## otherwise hydrogen-terminated Si(001) 2x1 surface, reaction AsH2* + H* → AsH* + H2(g) (elimination from an adsorbed fragment; the group's H leaves with the other site's H) at the two atoms of one dimer (Ge-AsH2 and Ge-H), lateral cell area of 2.36 nm²
r²SCAN+rVV10 results
remark: not checked against measurements; the path's product lies well above the lowest
surface reaction energy excluding product desorption: 1.74 eV